We ran r2SCAN + defect scattering theory on F at a vacancy of Cu near Cu on Al's site in CuAl (C2/m) (on one Al 2d site, cell angle β = 125°) (remark: not checked against measurements; another form has nearly the same energy) and found that its residual resistivity in the dilute limit (averaged over directions) is 20.5 μΩ cm per at.%, its residual resistivity in the dilute limit (along a) is 24.3 μΩ cm per at.%, its residual resistivity in the dilute limit (along b) is 18.6 μΩ cm per at.% and its residual resistivity in the dilute limit (along c) is 17.2 μΩ cm per at.%.

When the vapor-phase conversion of WH(O)2Cl and AlH3 into WH2(O)2 and AlH2Cl by exchange of ligands is calculated with r2SCAN-D4//ωB97X-D3(BJ) (remark: not checked against measurements), the transition-state enthalpy at 298 K (relative to the separated reactants, singlet path, step 1 of 2) is -87.6 kJ/mol.

When platinum diffusion by exchange with a vacancy in WC (tungsten carbide) (P-6m2) (W-site substitutional–vacancy pair, vacancy also on the W site) is calculated with DFT (r2SCAN) (remark: not checked against measurements), the solute-vacancy binding energy (positive if they attract) is 0.94 eV.

When H loss from cyclo[CH2CH2CH2CH2CH2CH2]* to the surface, giving cyclo[CH2CH2CH2CH2CH2CH]* + H*, on Pt(111) is calculated with rev-vdW-DF2 (remark: this method missed its lab check), the activation barrier from the adsorbed reactant is 0.66 eV and the energy of the transition state relative to the gas-phase reactant is -0.09 eV.

We ran HSE06 + one-dimensional multiphonon theory on a silicon atom occupying a hafnium lattice site (Si_Hf) in HfO2 (hafnia) (Pca2_1) (spin-polarized, total moment 1 μB at charge state +1 and 0 μB at charge state 0) (remark: from an extrapolated curve; near or past the s-wave limit, so it only shows fast capture; such values missed their lab check badly, and real capture can be far faster) and found that its direct multiphonon capture cross-section at 300 K (hole capture at charge 0) is 4.9e-15 cm², its direct multiphonon capture cross-section at 450 K (hole capture at charge 0) is 5.6e-15 cm², its direct multiphonon capture coefficient at 300 K (hole capture at charge 0) is 3.1e-08 cm³/s and its activation energy of the capture cross-section near 300 K (hole capture at charge 0) is 0.01 eV.

We ran a mean-field microkinetic model on r2SCAN+rVV10//rev-vdW-DF2 (worse than guessing on published processes) on sequential thermal exposure of Ni/Si-terminated NiSi(010) (axes b < a < c) to Ni(CO)4 and then Si2H6 for NiSi ALD (doses: 10 Pa for 2 s then 100 Pa for 10 s, with 5 s purges) (remark: this model missed its lab check; growth from the precursor alone may be false; the model has no sink for the precursor's carbon, so any that stays limits growth; saturation is unsure, as dense layers rebuild the surface; unlimited, CVD-like growth from an endless supply of gas, off the film's composition, with solid C favoured) and found that its net Ni growth per cycle (200 °C) is 93 atoms/nm², its net Si growth per cycle (200 °C) is 190 atoms/nm², its net Ni growth per cycle (400 °C) is 11000 atoms/nm² and its net Si growth per cycle (400 °C) is 22000 atoms/nm².

We ran r2SCAN-D4//ωB97X-D3(BJ) on the gas-phase dissociative electron attachment e⁻ + TeMePh → TeMe + Ph⁻ (remark: not checked against measurements) and found that its thermochemical threshold energy at 0 K is 1.64 eV.

We ran r2SCAN-D4//ωB97X-D3(BJ) on gas-phase ligand exchange between SiH2(CH2CH3)(N(CH3)2) and Zn(C2H5)2 to give SiH(CH2CH3)2(N(CH3)2) and ZnH(C2H5) (remark: not checked against measurements) and found that its activation enthalpy at 298 K (from separated reactants, singlet path) is 70.0 kJ/mol.

We ran DFT (r2SCAN) on an O vacancy near the interface of amorphous HfO2 on amorphous Al2O3 (4.1 Å into the amorphous HfO2 from interface 1, at a site bonded to 3 Hf) (remark: one site in one model; the same calculation in HSE06 missed its lab check) and found that its effective correlation energy U (charge 0) is 1.33 eV and its effective correlation energy U (charge -1) is 0.20 eV.

When a Ga atom (bonded to 4 O and 1 H; to 4 O without the defect; 2.09 Å from the defect) at interstitial H (charge -1; as H on metal; nearest metals In at 1.8 Å, Ga at 2.1 Å, In at 2.7 Å, In at 2.9 Å and In at 3.3 Å) in In-Ga-O in the amorphous phase (In:Ga at. ratio 3:1) is calculated with DFT (r2SCAN) (remark: such values missed their lab check; a learned potential made the glass; usually not the lowest form at this charge), the quadrupole coupling C_Q of ⁷¹Ga is 16.1 MHz and the field-gradient asymmetry η is 0.38.

When Au diffusion along the Σ5 (210)[001] symmetric tilt grain boundary in fcc Rh is calculated with DFT (r2SCAN) (remark: this method missed its lab check), the energy of the substitutional Au above the most stable state of Au there is 0.00 eV, the energy of the pair of substitutional Au and a vacancy on Rh sites above the most stable state of Au there is 1.04 eV and the energy of the Au interstitial or interstitialcy above the most stable state of Au there is 1.21 eV.

When an Mg atom inserted into amorphous Y2O3 (energetically preferred site of each cell, arithmetic mean over cells) is calculated with DFT (r2SCAN) (remark: not checked against measurements; a learned potential made the glass; charge or spin leaves the guest in some cells; a charge between them is left out, as it didn't stay on the guest), the transition level above valence band (+2/0) is 3.75 eV.

When wurtzite GaN with Mg on 16.7% of the cation sites and Sn on 16.7% of the cation sites (stress-free, one quasi-random Ga32Mg8Sn8N48 cell, uniform polarization reversal through the layered hexagonal structure) is calculated with DFT (PBEsol) (remark: not checked against measurements), the switching barrier is 329.4 meV per formula unit, the energy of the reversed state relative to the start, with the dopants left in place is -1.1 meV per formula unit and the spontaneous polarization (half the charge switched along c) is 125.8 μC/cm².

When HfNF2 adsorbed on Hf/N-terminated HfN(100) is calculated with rev-vdW-DF2 (remark: this method missed its lab check), the formation energy (against Hf(s), HF(g), NH3(g) and H2(g)) is -5.23 eV.

When a C atom (bonded to 3 H and C; C-C 1.50 Å; one of 2 alike) of intact adsorbed (3-aminopropyl)triethoxysilane on bare Ru(0001) surface (adsorbed at a surface density of 0.63 × 10¹⁴ per cm²) is calculated with r2SCAN ΔSCF on r2SCAN+rVV10 geometries (remark: not checked against measurements), the core-level C 1s binding-energy shift (relative to C bonded to 3 H and C in gaseous APTES, after adding the adsorbate-free surface's work function) is -0.18 eV, the initial-state part of the C 1s shift (relative to C bonded to 3 H and C in gaseous APTES, after adding the adsorbate-free surface's work function) is 1.81 eV and the final-state (screening) part of the C 1s shift (relative to C bonded to 3 H and C in gaseous APTES, after adding the adsorbate-free surface's work function) is -1.99 eV.

We ran DFT (r2SCAN) on interstitial phosphorus diffusion in TiAl3 (titanium trialuminide) (I4/mmm) (kick-out of Al by P, highest saddle point for 3D diffusion, P coordinated by 5 Al and 2 Ti, host Al atoms displaced from their lattice sites) and found that its vibrational energy ħω of P in the fixed host (lower of two modes across the path) is 35 meV and its vibrational energy ħω of P in the fixed host (higher of two modes across the path) is 62 meV.

We ran DFT (r2SCAN) on an O atom (bonded to 3 In; 3.53 Å from the defect) at interstitial H (charge -1; as a hydroxyl; nearest metals In at 2.4 Å, In at 2.7 Å, In at 2.7 Å, In at 3.3 Å and In at 3.4 Å) in amorphous In-Zn oxide (In:Zn = 2:1) (remark: not checked against measurements; a learned potential made the glass; it may ionize in a larger cell; metals trap two of the electrons, and in HSE06 such forms are almost never as stable as charge +1; without the cell's charged background, about 0.2 eV higher per unit of positive charge; with the core hole its sign may differ) and found that its initial-state O 1s binding-energy shift (relative to its element's mean in the defect-free film) is -0.26 eV and its initial-state O 1s binding-energy shift (relative to the same atom without the defect) is -0.02 eV.

We ran HSE06 on r2SCAN geometries on an In atom (bonded to 5 O; 3.65 Å from the defect) at an O vacancy holding two H (charge +2; as one H on metal and a hydroxyl; the missing O was bonded to 2 In and 2 Zn; nearest metals Zn at 1.8 Å, In at 2.4 Å, In at 2.4 Å, Zn at 2.8 Å and Zn at 3.6 Å) in In-Zn-O in the amorphous phase (In:Zn at. ratio 1:5) (remark: such values missed their lab check, which had only other elements; a learned potential made the glass) and found that its quadrupole coupling C_Q of ¹¹⁵In is 341 MHz.

When Cl on C's site at the C core of the basal 90° Shockley partial in SiC (P63mc) (4H polytype, Burgers vector 1/3⟨1-100⟩, line along ⟨11-20⟩, glide plane (0001), core structure: glide set, with the double-period reconstruction, one defect per 12.3 Å of line) is calculated with HSE06 on r2SCAN geometries (remark: not checked against measurements), the transition level above the bulk valence band (+2/+1, in the bulk) is 2.23 eV, the transition level above the bulk valence band (+1/0, in the bulk) is 2.52 eV and the transition level above the bulk valence band (0/-1, in the bulk) is 2.86 eV.

When the etch step (*N)2(*NH)SiF + HF(g) + HF(g) → (*N)(*NH)SiF2 + *NH + HF(g) (HF breaking the Si-N back bond (to *N), with a second HF as the proton's relay) on a-Si3N4 (4.3 F nm⁻², 4.3 NH nm⁻²) (at the Si atom initially bonded to one F (1.59 Å) and three N (1.69, 1.80, 1.84 Å), 1.80 Å bond cleaved, 1.16 nm² surface cell) is calculated with rev-vdW-DF2//r2SCAN+rVV10 (remark: r2SCAN+rVV10 missed its lab check on barriers; its edge-sharing tetrahedra may be unusually reactive; one patch of a glass that a learned potential made; one site of one small amorphous model; the surface is metastable, as it has a lower form), the activation barrier (from the adsorbed state) is 1.26 eV, the transition-state energy (relative to the separated reactants) is 0.17 eV and the reverse barrier (from the adsorbed products) is 0.73 eV.

We ran r2SCAN on HSE06 geometries on Sn on Ga's site next to a vacancy of As in zinc-blende GaAs (F-43m) (charge +1, spin 1/2, about Cs symmetry, nucleus: Ga with 4 As at 2.45 to 2.46 Å, 7.85 Å from the atom with the most spin) (remark: this charge is never the stable one) and found that its net spin on the atom (in its Voronoi cell) is 0.026 electrons.

When the etch step (*Ge)(*GeF)2GeF + H2O(g) → (*Ge)(*GeF)2Ge(OH) + HF(g) (H2O replacing F) on Ge(110), with one F on each top Ge atom (1.36 nm² cell) is calculated with RPBE//r2SCAN+rVV10 (remark: r2SCAN+rVV10 missed its lab check on barriers), the activation barrier (from the adsorbed state) is 0.65 eV, the transition-state energy (relative to the separated reactants) is 0.54 eV, the reverse barrier (from an intermediate) is 0.11 eV and the overall barrier (largest rise from any state to a later one, desorption included) is 0.65 eV.

When the dissociation of adsorbed CCCH2CHC(O)O into adsorbed CCCH2CC(O)O and H on Ir(100) is calculated with rev-vdW-DF2 (remark: not checked against measurements), the reaction energy (each species adsorbed separately) is -0.23 eV.

We ran transition-state theory on RPBE with r2SCAN+rVV10's prefactor on an isolated Cr adatom on Cu(110) (remark: the same calculation in r2SCAN+rVV10 missed its lab check on barriers) and found that its rate per path of hopping in the easiest direction (25 °C) is 3.7e+09 s⁻¹, its rate per path of hopping in the easiest direction (100 °C) is 1.3e+10 s⁻¹ and its rate per path of hopping in the easiest direction (250 °C) is 5.6e+10 s⁻¹.